Calculated properties

BiFe2Pd9 (space group P4/mmm, no. 123), substitutional Au on the Pd site (Au_Pd) (site 2 of 4), 1 in 18 by SevenNet-l3i5 (machine-learned potential) => substitution energy 0.09 eV
barium triselenide (space group P2_12_12, no. 18), substitutional P on the Se site (P_Se) (site 2 of 3), 1 in 24 by r2SCAN+D4 => substitution energy 1.61 eV
ScHfMo4 (space group F-43m) by HSE06 hybrid DFT => density of states within about 0.4 eV of the Fermi level 0.673 states/eV per atom
Cu2MoTi5 (space group I4/mmm, no. 139), neutral Cu-site vacancy (V_Cu), 32-atom cell by r2SCAN meta-GGA (remark: doubtful: the result may have an error that comes from the set-up or the analysis) => mean outward shift of the defect site's first shell of neighbours -0.037 Å
BeHg3Te6Zn2 (space group Cm, no. 8), substitutional Bi on the Te site (Bi_Te) (next to 1 Hg and 3 Zn), 1 in 18 by r2SCAN meta-GGA => lattice constant a 16.38 Å, lattice constant b 4.381 Å, lattice constant c 10.73 Å, mean distance from the doped site to its 4 nearest neighbours 2.680 Å, change in volume per atom 0.200 %
Ge3SSeTe (space group Cm, no. 8), (010)-oriented surface, 4.0 Å film by r2SCAN+rVV10 => theoretical band gap 1.16 eV
CoCu3Ni (space group Cm, no. 8) by r2SCAN meta-GGA => lattice constant a 4.304 Å, lattice constant b 2.487 Å, lattice constant c 10.48 Å, density 9.208 g/cm³, mean distance to the nearest neighbour 2.485 Å, mean distance from Ni to its 12 nearest neighbours 2.491 Å
PtS2SnTe2 (space group Imm2, no. 44) by DFT (PBEsol) => lowest optical phonon at the zone centre (negative if imaginary) 46.23 cm⁻¹
NiRuScZn (space group F-43m, no. 216), (110)-oriented surface, 4.3 Å film by r2SCAN meta-GGA => mean distance to the nearest neighbour 2.485 Å, distance between the film's outermost nuclei 2.877 Å, shortest distance between two atoms 2.463 Å
CuPt2Zn (space group I4/mmm, no. 139) by r2SCAN+SOC (remark: doubtful: it includes the strain energy of another functional's geometry) => formation energy -0.39 eV/atom
Au2Ba4O8Sr (space group I4/mmm, no. 139) by DFT-LDA (remark: doubtful: it includes the strain energy of another functional's geometry) => formation energy -2.27 eV/atom
Ge3Ni2Zr (space group I4/mmm, no. 139), (101)-oriented surface, 7.7 Å film by rev-vdW-DF2 => density of states within about 0.2 eV of the Fermi level 0.661 states/eV per atom